Simulation summary

At the DFT (LDA) level, MoLa2SbSe2 [P-4m2, no. 115] (under an applied pressure of 1 GPa) shows an atomic volume of 24.8 Å³ per atom.
At the PET-MAD-S 1.6 (machine-learned potential) level, VScSi2 [Pmn21, no. 31] ((001) biaxial strain, ε = -1%) shows an E(ε) − E(0) of 2.757 meV/atom and a half-trace of the in-plane stress tensor (compression negative) of -2.933 GPa.
At the HSE06@PBE level, Cd8SSe7 [Pm, no. 6] (sheared by +4.5% between the [100] and [010] axes) shows a theoretical E_g^dir of 1.493 eV.
According to HSEsol, ScInNa2F6 [Fm-3m, no. 225] has a theoretical E_g^dir of 3.266 eV.
According to DFT (LDA), InGa2Al2P5 [Imm2] (-3.6% biaxial strain in the (010) plane) has a first-shell Al bond distance (max.) of 2.343 Å and an ε_⊥ (normal to the (010) plane) of 2.661 %.
At the DFT (PBEsol) level, ZnHgSeTe [R3m, no. 160] (remark: without LO-TO splitting) shows a highest-frequency Γ mode without LO–TO splitting of 183 cm-1.
According to DFT (PBEsol), Au3Y3Sb4 [I-43d, no. 220] ((001) biaxial strain, ε = +1.2%) has an electron effective mass m* of 0.26 m_0.
At the DFT (PBEsol) level, LaCuOSe (lanthanum copper oxyselenide) [P4/nmm, no. 129] ((001) biaxial strain, ε = +1%) shows an ε_⊥ (normal to the (001) plane) of -1.195 %.
At the SevenNet-l3i5 (machine-learned potential) level, tetragonal CsO2 [I4/mmm] (+2% biaxial strain in the (001) plane, other dimensions held) shows an E(ε) − E(0) of 2.521 meV/atom and a half-trace of the in-plane stress tensor (compression negative) of 0.772 GPa.
At the DFT (PBEsol) level, Fe3MnPtNi [P4mm] (remark: doubtful) shows a theoretical bandgap energy of 0.00 eV.
At the HSE06@PBE level, a nanosheet of MoW2S5Se (uniaxial ε = +1% along the shortest lattice translation) (remark: doubtful) shows an electron affinity χ of 3.73 eV.
According to DFT (PBEsol), V2CuAuSe4 [P-6m2, no. 187] (under an applied pressure of 15 GPa) has an average DOS within approximately ±0.2 eV of the Fermi level of 0.401 states/eV per atom.
At the DFT (LDA) level, MgCr2O4 (magnesium chromite) [Cmc21, no. 36] (remark: doubtful) shows an electron effective mass m* of 3.32 m_0.
According to DFT (LDA), In2TeP [Imma, no. 74] has an atomic volume of 25.5 Å³ per atom.
According to DFT (PBE), a sheet of ReSSe has a mean nearest-neighbour distance of 2.450 Å, a geometric thickness (center to center of the outermost atoms) of 3.398 Å, a lattice constant a of 3.145 Å and a mean distance between the rhenium site and the 6 closest atoms of 2.490 Å.
At the PBE+D3 level, zinc-blende InAs [F-43m] (+1% uniaxial strain along [001]) shows an E(ε) − E(0) of 0.183 meV/atom and a uniaxial stress (+ tensile, − compressive) of 0.404 GPa.
According to DFT (PBEsol), NiZrSi4 [P2/c, no. 13] has an average DOS within approximately ±0.4 eV of the Fermi level of 0.434 states/eV per atom.
According to DFT (r2SCAN), orthorhombic perovskite lanthanum manganese oxide ((001) biaxial strain, ε = -0.8%) has a first-shell La bond distance (max.) of 2.818 Å and an ε_⊥ (normal to the (001) plane) of 0.737 %.
At the LAK level, NbScSr2O6 [I4/m, no. 87] (uniaxial strain ∥ [100]: -1.5%) (remark: doubtful: the result may have an error that comes from the set-up or the analysis) shows an electron effective mass m* of 0.86 m_0.
According to GLLB-SC, Cs2HgCl4 (caesium tetrachloromercurate) [P21, no. 4] ((010) biaxial strain, ε = -1.6%) has an electron effective mass m* of 0.91 m_0.
At the DFT (r2SCAN) level, Sn4Ni4Co3 [P3m1, no. 156] (remark: doubtful: it includes the strain energy of another functional's geometry) shows an E_form of 0.06 eV per atom.
According to DFT (LDA), NbBiLi2O6 [P4/m, no. 83] has an atomic volume of 11.7 Å³ per atom.
According to PET-MAD-S 1.6 (machine-learned potential), Zn6ZrSrGe3 [P-6, no. 174] has a softest optical mode frequency at q = 0 (negative if unstable) of 62.32 cm-1.
At the DFT (PBE) level, SnPbCs2Br6 [P4/mmm, no. 123] (uniaxial strain ∥ [100]: +2.4%) shows an atomic volume of 43.0 Å³ per atom.